DFT results

AlCdS2Cl [P2/m, #10] by DFT-LDA → electron effective mass 0.24 m_e